Relaxed structures from a DFT study of the gas-phase abstraction Rh(EtCp)(CO)2 + NH2 → Rh(cyclo[C(CHCH3)CHCHCHCH])(CO)2 + NH3

They can include metastable forms and fragments. Learned potentials proposed many of the starting structures.

The reactants' complex (9 C, 11 H, 1 N, 2 O and 1 Rh atoms, doublet), relaxed in ωB97X-D3(BJ):
24
pbc="F F F"
Rh 0.474 1.08 -0.645
C -2.17 -1.29 0.554
H -2.819 -2.165 0.71
H -2.062 -1.136 -0.53
H -2.686 -0.415 0.982
C -0.8 -1.513 1.189
H -0.925 -1.793 2.251
H -0.299 -2.355 0.689
C 0.118 -0.323 1.14
C -0.229 1.048 1.478
H -1.22 1.386 1.78
C 0.942 1.847 1.447
H 1.012 2.908 1.681
C 1.994 1.01 0.96
H 3.029 1.317 0.805
C 1.497 -0.339 0.847
H 2.071 -1.214 0.547
C -1.108 1.238 -1.629
O -2.08 1.347 -2.222
C 1.496 1.606 -2.116
O 2.136 1.929 -3.008
N 0.336 -1.573 -1.975
H 1.347 -1.452 -2.105
H -0.05 -1.148 -2.826
